Calculated properties

Within GW (G₀W₀@r2SCAN), Ag₂CdGeSe₂Te₂ (C2, No. 5) (+1.5% equibiaxial strain in (100), other strain components zero) is found to have a calculated band gap of 0.49 eV.
Cu₂Mo (P6/mmm, No. 191) was studied in PBEsol, where its calculated band gap equals 0.00 eV.
AlIr₇ (Fm3̄m, No. 225) was studied in PET-MAD-S 1.6 (machine-learned potential), where its lowest optical phonon at the zone centre (negative if imaginary) equals 71.80 cm⁻¹.
Within TM, SeTiY (P4/nmm, No. 129) is found to have a formation energy of -1.09 eV per atom.
AsGaIn₄P₄ (I4̄m2, No. 119) (under 2 GPa) was studied in PBEsol, where its lowest optical phonon at the zone centre (negative if imaginary) equals 43.35 cm⁻¹.
CV₂ (P3̄m1, No. 164) was studied in LDA, where its density of states within about 0.2 eV of the Fermi level equals 0.563 states/eV per atom.
Within PBEsol, AgBiZn (C2/m, No. 12) (remark: without LO-TO splitting) is found to have a highest zone-center phonon of 164 cm⁻¹.
Within GW (G₀W₀@r2SCAN), MgSSeZn (Cc, No. 9) is found to have a calculated band gap of 3.91 eV.